Calculated properties

Task: estimate the G0W0 with the Bethe-Salpeter equation (from r²SCAN) result for geikielite (magnesium titanium trioxide) [No. 148].
Answer: calculated optical bandgap at the G0W0/BSE level 4.85 eV, lowest direct exciton energy (G0W0+BSE) 4.86 eV and calculated exciton binding energy included in the optical gap 1.07 eV
In the lab, it shows a band gap of 3.7 eV (298 K).

Task: estimate the DFT (LDA) result for the (211) facet of ScB4 [No. 127].
Answer: surface energy γ 2.17 J/m^2

Task: estimate the DFT (r2SCAN) result for the (0001) surface of La2Ni3Ir [R-3m] (no spin).
Answer: surface energy γ 1.30 J/m^2

Q: What does r²SCAN+rVV10 give for KTlO [No. 12]?
A: The magnetic moment is 0.00 Bohr magnetons per atom.